Simulation summary

An F atom (in C4F6; bonded to C; F-C 1.37 Å; one of 3 alike) of reacted hexafluorobutadiene (turned into C5H3F6 (with CH3 from the slab, on Si)) on (101)-oriented α-cristobalite SiO2 with 4.9 × 10¹⁴ surface Si-CH3 groups/cm² (adsorption density 0.61 nm⁻²) was studied in r²SCAN on r²SCAN+rVV10 geometries (remark: other products may be lower), where its Bader charge on F in the ground state equals -0.67 e, its Bader charge on F in the core-hole state, including the charge of the hole equals 0.06 e, its number of electrons gained by the adsorbate on core-hole formation from Bader analysis, which overestimates the charge transfer equals 0.31 and its initial-state ΔBE(F 1s) range across like atoms (max − min) equals 0.13 eV.
The F(O)–H(i) pair in monoclinic HfO2 (#14) (charge -2, on the O site with 4 Hf at 2.14 to 2.25 Å, atom: F with 3 Hf at 2.09 to 2.33 Å and 6 O at 2.39 to 2.69 Å, part of the defect) was studied in r2SCAN, where its ground-state Bader charge of F equals -0.81 e.